Calculated properties

## Al3In2P2Sb3 (Imm2)
rSCAN results
remark: doubtful: it includes the strain energy of another functional's geometry
energy of mixing ΔE_mix (reference states: In5P2Sb3 and Al5P2Sb3, both in space group Imm2): -5.264 meV/atom